Simulation summary

According to r2SCAN+rVV10, tetrakis(dimethylamido)hafnium adsorbed on a full inhibitor layer of (dimethylamino)trimethylsilane (bound by SiMe3(NMe2) → SiC3H9* + C2H6N*; 1.1 per nm²), less one molecule per cell, on Ru(0001)-(2×2)-O (0.25 ML, hcp sites) (1.76 nm² supercell) has a shortest adsorbate–surface N–Ru distance (N of the adsorbate, Ru of the surface) of 2.25 Å, a shortest adsorbate–surface Hf–Ru distance (Hf of the adsorbate, Ru of the surface) of 2.82 Å, a shortest adsorbate–surface Hf–O distance (Hf of the adsorbate, O of the surface) of 2.20 Å, a h(Hf) of the precursor above the uppermost heavy atom of the unperturbed layer of -1.0 Å and a net charge of the adsorbed molecule by Bader charge analysis of 0.32 e.